Simulation summary

Task: estimate the r2SCAN+rVV10 result for the reaction O-H* + O-SiH(NMe2)2* → (O)2SiH(NMe2)* + HNMe2 (later ligand exchange; following O-H* + SiH(NMe2)3 → O-SiH(NMe2)2* + HNMe2; the grafted Si is bonded to one O of the surface) on monoclinic HfO$_{2}$(001) hydroxylated to 7.6 bridging OH/nm² (periodic cell with a 1.06 nm² cross section) (remark: this method missed its lab check on barriers; a higher saddle may lie on the way; a lower path may exist; the by-product is still bonded).
Answer: reverse barrier (from the adsorbed products) 0.62 eV

Q: What does HISS give for a Si dangling bond (backed by three O) near the interface of SiO2 on Si(110) (4.3 Å into the amorphous SiO2 from interface 2, total charge 0, reaction: Si-H + HCl → Si-Cl + H2) (remark: one path at one site in one model; not checked against measurements)?
A: The reverse barrier is 2.71 eV.

Q: What does rev-vdW-DF2//r2SCAN+rVV10 give for the reaction SiH4(g) + H* → SiH3* + H2(g) (exchange with a surface group; the molecule's Si atom gives one of its own H atoms to the leaving group, and takes the surface's) at a surface C atom at a step's edge on H-passivated 4H-SiC(0001) surface with bilayer steps (2.62 nm² slab cell) (remark: not checked against measurements; a higher saddle may lie on the way; the saddle covers only a later part of the step; the saddle covers only part of the step)?
A: The reverse barrier (from the adsorbed products) is 2.53 eV.

Task: estimate the RPBE//r2SCAN+rVV10 result for the etch step *Al + *NH2 + HCl(g) → *Al-Cl + NH3(g) (HCl turning NH2 into NH3; once the site has reacted with 1 HCl) on (10$\bar{1}$0) face of AlN with one F adsorbed on each topmost Al site and one H on each topmost N site (periodic slab with a lateral area of 0.93 nm²) (remark: not checked against measurements; a higher saddle may lie on the way; includes the relief of any strain from the step before; the saddle covers only a later part of the step; the saddle covers only part of the step).
Answer: reverse barrier (from an intermediate) 3.12 eV